We ran r2SCAN molecular dynamics on the recoil ejection of Cu from the surface of Cu(100), with half a layer of Cl in fourfold hollows (c(2×2)) (surface-normal outward recoil, Er = 6.634 eV, Cu with 8 Cu-Cu / 2 Cu-Cl bonds to the surface, 1.66 Å below the topmost atom, lateral cell 1.01 nm², 0 K, one trajectory) and found that its off-normal angle of the CuCl2 trajectory as it gets clear of the surface is 0 °, its in-plane COM kinetic energy of the outgoing CuCl2 as it escapes the surface is 0.00 eV, its rovibrational kinetic energy of CuCl2 as it clears the surface is 1.63 eV, its kinetic energy in the slab upon escape of the CuCl2 species is 0.19 eV and its greatest atomic displacement in the substrate at the instant the recoiling CuCl2 escapes is 0.42 angstrom.